Simulation summary

1. monoclinic Mg3YScCo2 (space group C2/m, no. 12): optB88-vdW (remark: doubtful: it includes the strain energy of another functional's geometry) ΔH$_{mix}$ relative to Mg$_3$Y$_2$Co$_2$ (Cmmm) and Mg$_3$Sc$_2$Co$_2$ (Cmmm) 14.36 meV per atom